LaMg2NbN4 (Pmn21), La vacancy
functional: r2SCAN with HSE06 band edges
remark: further charges may be stable
number of unpaired electrons in the -1 charge state: 0.00
number of unpaired electrons in the -2 charge state: 1
number of unpaired electrons in the -3 charge state: 0.00

Cu2CdGeSe4 (Pmn21), Ge on Cu's site
functional: r2SCAN with HSE06 band edges
number of unpaired electrons in the +2 charge state: 1
number of unpaired electrons in the +1 charge state: 0.00

lead zirconate titanate 50/50 (R3m), Ni interstitial defect
functional: r2SCAN with HSE06 band edges
remark: further charges may be stable
number of unpaired electrons in the +4 charge state: 0.00
number of unpaired electrons in the +3 charge state: 1
number of unpaired electrons in the +2 charge state: 0.00
number of unpaired electrons in the +1 charge state: 1
number of unpaired electrons in the 0 charge state: 0.00

alpha-ZnP2O6 (C2/c), S on O's site, site 8f at 0.12 0.07 0.66
functional: r2SCAN with HSE06 band edges
remark: further charges may be stable
number of unpaired electrons in the +3 charge state: 1
number of unpaired electrons in the +2 charge state: 0.00
number of unpaired electrons in the +1 charge state: 1
number of unpaired electrons in the 0 charge state: 0.00

AgBiS2 (R-3m), S on Bi's site
functional: r2SCAN with HSE06 band edges
remark: further charges may be stable
number of unpaired electrons in the 0 charge state: 1
number of unpaired electrons in the -1 charge state: 0.00

strontium hafnium oxide (Pnma), Co substitutional on Hf
functional: r2SCAN with HSE06 band edges
number of unpaired electrons in the +2 charge state: 3
number of unpaired electrons in the +1 charge state: 2
number of unpaired electrons in the 0 charge state: 1
number of unpaired electrons in the -1 charge state: 0.00
number of unpaired electrons in the -2 charge state: 3
number of unpaired electrons in the -3 charge state: 2

Ca4GeN4 (P21/c), interstitial Ge
functional: r2SCAN with HSE06 band edges
remark: further charges may be stable
number of unpaired electrons in the +2 charge state: 0.00
number of unpaired electrons in the 0 charge state: 2
number of unpaired electrons in the -1 charge state: 1
number of unpaired electrons in the -2 charge state: 0.00

Y3ONS2 (C2/m), vacancy on the O sublattice
functional: r2SCAN with HSE06 band edges
remark: further charges may be stable
number of unpaired electrons in the +2 charge state: 0.00
number of unpaired electrons in the +1 charge state: 1
number of unpaired electrons in the 0 charge state: 0.00